DFT results

Task: estimate the PBEsol on HSE06 geometries result for a silver atom occupying a silicon lattice site in 4H-silicon carbide (4H polytype, charge 0, spin 3/2, on the hexagonal site of Si, about C3v symmetry, nucleus: Ag with 4 C at 2.14 to 2.15 Å, part of the defect and with the most spin) (remark: transition-metal guests' couplings missed their lab check; the orbital term is left out, and may be large).
Answer: b(¹⁰⁷Ag) (A∥ = a + 2b) 0.03 MHz